DFT results

With rev-vdW-DF2, we obtain for an ordered monolayer of the amine C4H11N (R-NH2 → RNH2*, R = butyl) on bare (0001)-oriented titanium surface (surface density 4.49 molecules per nm², 1 in each cell) (remark: this kind of calculation missed its lab check; r2SCAN+rVV10's magnetism here may be an artefact; without spin, though the layer may be magnetic) a coating thickness t (highest atom of the surface before coating to highest atom of the monolayer, H ignored) of 7.1 Å.